{"compound": "hexagonal WC", "space_group": "#187", "system": "Ar(i) defect, a further low-energy defect structure, host C dislodged to an off-lattice position by Ar taking its site, 6 W and 3 C around the Ar atom, which lies 0.43 Å from the closest ideal C site", "method": "PBEsol on rescaled r²SCAN geometries", "remark": "not checked against measurements; the small cell strains the interstitial, raising its energy", "ΔE without ZPE vs. the lowest-energy r2SCAN site (Ar next to 6 W and 9 C, host C off-lattice) [eV]": -0.31}